Computed values

According to HSE06 + SOC, holes in the valence band of rhodium silicide (P2_1/c) has a thermoelectric power (TEP) at room temperature with doping of 1e+18 per cubic centimetre of -4 μV/K, a thermoelectric power (TEP) at room temperature with doping of 1e+19 per cubic centimetre of -4 μV/K, a thermoelectric power (TEP) at room temperature with doping of 1e+20 per cubic centimetre of 1 μV/K and a thermoelectric power (TEP) at room temperature with doping of 1e+21 per cubic centimetre of 19 μV/K.